Compound & Case & Functional & Remark & Shortest molybdenum–silicon distance, from the molecule to the surface [angstrom] & Shortest chlorine–titanium distance, from the molecule to the surface [angstrom] & Δz of the precursor's Mo from the undisturbed layer's top heavy atom, positive above it [angstrom] & net Bader charge on the adsorbed molecule [e] \\
\hline
bare C54-TiSi2(001) & MoCl5 adsorbed on a full inhibitor layer of 3-hexyne (bound by hexyne → C6H9* + H*; 2.6 per nm²), less one molecule per cell,, 1.57 nm² cell & r²SCAN+rVV10 & the slab has a lower form & 2.47 & 2.38 & -1.5 & -1.91 \\